[r²SCAN] PdSnSe₄, neutral Se_Sn center in a sheet, supercell size: 36 atoms: thickness between the outermost atoms = 3.006 Å, mean outward relaxation of the nearest neighbours around the defect = -0.034 Å, maximum host-atom displacement Δr_max = 0.048 Å